In substituting for one Al atom at a depth of 5.7 Å in Al-terminated NiAl(100) was studied in RPBE on rescaled rev-vdW-DF2 geometries (remark: the same calculation in rev-vdW-DF2 missed its lab check on pure metals; the clean slab may be magnetic), where its reaction energy of In-for-Al substitution by InH3 gas, with 3/2 H2(g) and solid Al as by-products equals -0.05 eV.
Sn in place of one Ti atom 3.8 Å below the Si/Ti-terminated Ti5Si3(0001) surface was studied in r²SCAN+rVV10 on rescaled rev-vdW-DF2 geometries (remark: the same calculation in rev-vdW-DF2 missed its lab check on pure metals; the slab may have a lower magnetic state), where its substitutional defect formation energy with chemical potentials from solid α-Sn and solid Ti equals 2.90 eV.
Within RPBE on rescaled rev-vdW-DF2 geometries, one Ni atom filling a monovacancy 0.3 Å beneath the Ru(10-11) surface (remark: the same calculation in rev-vdW-DF2 missed its lab check on pure metals) is found to have a formation energy of substitutional Ni with respect to elemental solid Ru and ferromagnetic bulk Ni of -0.19 eV and an energy change on moving the impurity to this site from an equivalent site 4.4 Å below the surface of -0.53 eV.
Within BEEF-vdW on rescaled rev-vdW-DF2 geometries, substitutional Sb at the Ti site 3.1 Å below the Si/Ti-terminated TiSi(210) surface (axes b < c < a) (remark: the same calculation in rev-vdW-DF2 missed its lab check on pure metals) is found to have a reaction energy of Sb-for-Ti substitution by SbH3 gas, with 3/2 H2(g) and solid Ti as by-products of 2.93 eV and an energy change on moving the impurity to this site from an equivalent site 5.1 Å below the surface of -0.74 eV.
Rh_Ta defect at a depth of 0.9 Å in N-terminated ε-TaN(10-11) was studied in rev-vdW-DF2 (remark: this method missed its lab check on pure metals; a host atom moved far off its site), where its reaction energy ΔE for host + Rh(s) → Rh-substituted host + Ta(s) equals 2.00 eV and its energy change on moving the impurity to this site from an equivalent site 3.3 Å below the surface equals -1.12 eV.
one Nb atom filling a single W vacancy 1.2 Å beneath the Si-terminated (112) facet of tetragonal-phase WSi2 was studied in RPBE on rescaled rev-vdW-DF2 geometries (remark: the same calculation in rev-vdW-DF2 missed its lab check on pure metals), where its reaction energy ΔE for host + Nb(s) → Nb-substituted host + W(s) equals -0.54 eV and its energy change on moving the impurity to this site from an equivalent site 5.1 Å below the surface equals -0.22 eV.
the Al/Ru-terminated RuAl(110) slab with Ir substituted for one of its top-layer Ru atoms was studied in BEEF-vdW on rescaled rev-vdW-DF2 geometries (remark: the same calculation in rev-vdW-DF2 missed its lab check on pure metals), where its reaction energy ΔE for host + Ir(s) → Ir-substituted host + Ru(s) equals -0.78 eV and its energy change on moving the impurity to this site from an equivalent site 4.2 Å below the surface equals 0.02 eV.
a single Sc-for-Ti substitution 1.8 Å under the terminating Si plane of C54 TiSi2(111) (axes a < b < c) was studied in RPBE on rescaled rev-vdW-DF2 geometries (remark: the same calculation in rev-vdW-DF2 missed its lab check on pure metals; the clean surface is partly reconstructed), where its reaction energy ΔE for host + Sc(s) → Sc-substituted host + Ti(s) equals 0.05 eV and its energy change on moving the impurity to this site from an equivalent site 4.7 Å below the surface equals -0.68 eV.
Within r²SCAN+rVV10 on rescaled rev-vdW-DF2 geometries, a single Al-for-N substitution in the top atomic plane of a TiN(100) slab (Al relaxes off the site) (remark: the same calculation in rev-vdW-DF2 missed its lab check on pure metals) is found to have a substitution energy E_sub, Al on N site, μ_Al = μ(bulk Al), μ_N = μ(NH3, gas) − 3/2 μ(H2) of 2.99 eV.
Within r²SCAN+rVV10 on rescaled rev-vdW-DF2 geometries, one Rh atom filling a monovacancy 0.7 Å beneath the Mo(111) surface (remark: the same calculation in rev-vdW-DF2 missed its lab check on pure metals) is found to have a reaction energy ΔE for host + Rh(s) → Rh-substituted host + Mo(s) of -0.14 eV and an energy change on moving the impurity to this site from an equivalent site 5.2 Å below the surface of -0.85 eV.
Rh-doped stepped Ir(211) (one dopant atom on the Ir site 0.7 Å below the surface) was studied in r²SCAN+rVV10 on rescaled rev-vdW-DF2 geometries (remark: the same calculation in rev-vdW-DF2 missed its lab check on pure metals), where its reaction energy ΔE for host + Rh(s) → Rh-substituted host + Ir(s) equals -0.08 eV and its energy change on moving the impurity to this site from an equivalent site 4.6 Å below the surface equals 0.00 eV.
Within rev-vdW-DF2, the Ni/Si-terminated NiSi(010) slab with Sb substituted for one of its top-layer Si atoms (axes b < a < c) (remark: this method missed its lab check on pure metals) is found to have a reaction energy of Sb-for-Si substitution by SbH3 gas, with 3/2 H2(g) and solid Si as by-products of -2.06 eV and an energy change on moving the impurity to this site from an equivalent site 5.0 Å below the surface of -2.13 eV.